Simulation summary

We ran PBEsol on monoclinic strontium tungsten oxide(010) surface in #13 (5.8 Å slab) and found that its conduction band minimum below the vacuum level is 2.32 eV.
When the (110) surface of Mg5ZnO6 in P-4m2 (7.9 Å film) is calculated with LDA, the conduction band minimum below the vacuum level is 3.19 eV.
We ran PBEsol on orthorhombic lanthanum disulphide(100) surface (12.1 Å slab) and found that its conduction band minimum below the vacuum level is 3.85 eV.
We ran r2SCAN+rVV10 on orthorhombic tristrontium diarsenide(010) surface in #71 (11.9 Å slab) and found that its conduction band minimum below the vacuum level is 2.77 eV.
We ran r2SCAN+D3(BJ) on the (010) surface of Al2AsSb in Pmc21 (21.7 Å film) and found that its conduction band minimum below the vacuum level is 3.98 eV.
When orthorhombic barium zinc oxide(100) surface in #62 (11.9 Å slab) is calculated with PBEsol+D3(BJ), the conduction band minimum below the vacuum level is 0.79 eV.
When monoclinic S₂SnSr(100) surface in #11 (12.6 Å slab) is calculated with r2SCAN, the conduction band minimum below the vacuum level is 3.40 eV.
We ran PBEsol on the (100) surface of SrZnO2 in Pnma (11.6 Å film) (remark: doubtful: the cells may differ in a second way, such as a distortion that only some of them made, so their differences needn't come from the stated change) and found that its conduction band minimum below the vacuum level is 3.99 eV.
When trigonal As₂Mg₂Sr(11-20) surface in #164 (13.2 Å slab) is calculated with PBEsol, the conduction band minimum below the vacuum level is 3.06 eV.
When monoclinic AgCaS₃Y(001) surface in #11 (8.8 Å slab) is calculated with HSEsol, the conduction band minimum below the vacuum level is 3.52 eV.
When tetragonal ordered In₀.₄Al₀.₆Sb(100) surface in #119 (4.5 Å slab) is calculated with HSE06, the conduction band minimum below the vacuum level is 3.52 eV.
We ran r2SCAN+D3(BJ)-ATM on rhombohedral CdMgTe₄Zn₂(11-20) surface in #160 (6.6 Å slab) and found that its conduction band minimum below the vacuum level is 3.38 eV.
We ran HSEsol on hexagonal AsCuMg(10-10) surface in #186 (10.6 Å slab) and found that its conduction band minimum below the vacuum level is 4.45 eV.
We ran HSE06 on rhombohedral CuIrS₂(11-20) surface in #166 (14.3 Å slab) and found that its conduction band minimum below the vacuum level is 4.61 eV.
We ran HSEsol on rhombohedral ordered ZnSe₀.₆Te₀.₄(11-20) surface in #160 (8.2 Å slab) and found that its conduction band minimum below the vacuum level is 3.47 eV.
We ran r2SCAN+D3(BJ) on a sheet of monoclinic Mo₃S₃SeTe₂ in #8 (1-layer slab) (remark: doubtful) and found that its conduction band minimum below the vacuum level is 3.56 eV.
We ran vdW-DF2 on tetragonal BiCa₄ITe₂(100) surface in #139 (15.8 Å slab) and found that its conduction band minimum below the vacuum level is 3.14 eV.
When a sheet of orthorhombic Pd₂Se₃ in #63 (N = 3 layers) is calculated with rVV10, the conduction band minimum below the vacuum level is 4.76 eV.
We ran HSE06 on monoclinic Ga₂InP₃(100) surface in #5 (17.7 Å slab) and found that its conduction band minimum below the vacuum level is 3.78 eV.
When tetragonal AgCl₃Na₂(110) surface in #139 (11.1 Å slab) is calculated with TASK, the conduction band minimum below the vacuum level is 1.37 eV.
We ran r2SCAN on a (010) film of Ba₂InPPb (around 10 Å in thickness, indices relative to the ordered structure's axes) and found that its conduction band minimum below the vacuum level is 3.05 eV.
When the (11-20) surface of AlGeO3 in P-31m (4.8 Å film) is calculated with LDA, the conduction band minimum below the vacuum level is 5.38 eV.
When monoclinic Se₄Sn₅(010) surface in #14 (11.4 Å slab) is calculated with r2SCAN, the conduction band minimum below the vacuum level is 4.20 eV.
We ran MS-B86bl on the (010) surface of Ag2HgGeSSe3 in Cm (12.4 Å film) and found that its conduction band minimum below the vacuum level is 4.84 eV.
We ran PBEsol on tetragonal ordered CsCl₀.₇₅Br₀.₂₅(100) surface in #139 (3.5 Å slab) and found that its conduction band minimum below the vacuum level is 1.21 eV.
When a (11-20) film of AcNaTe₂ (around 9 Å thick, {110} surface in the parent cubic setting) is calculated with r2SCAN, the conduction band minimum below the vacuum level is 2.61 eV.
We ran HSE06 on a Te-on-Se substitution (site 1 of 2) in a sheet of diantimony triselenide (substituted fraction x = 1/18) (remark: doubtful: the result may have an error that comes from the set-up or the analysis) and found that its conduction band minimum below the vacuum level is 3.68 eV.
We ran optB86b-vdW on a sheet of rhombohedral germanium monophosphide in #166 (N = 3 layers) and found that its conduction band minimum below the vacuum level is 4.90 eV.
We ran HSE12 on a sheet of monoclinic ordered MoSe₀.₅Te₁.₅ in #12 (1-layer slab) (remark: doubtful) and found that its conduction band minimum below the vacuum level is 3.52 eV.
We ran HSE06+D3 on a sheet of trigonal ordered HfS₁.₅Se₀.₅ in #164 (1-layer slab) and found that its conduction band minimum below the vacuum level is 5.01 eV.
When monoclinic ordered Sn₀.₅Ge₀.₂₅Si₀.₂₅(010) surface in #11 (H-terminated 8.6 Å slab) is calculated with LAK, the conduction band minimum below the vacuum level is 3.21 eV.
When the (110) surface of Ag2CdSiSe2Te2 in Fmm2 (12.1 Å film) is calculated with PBEsol (remark: doubtful: the cells may differ in a second way, such as a distortion that only some of them made, so their differences needn't come from the stated change), the conduction band minimum below the vacuum level is 4.57 eV.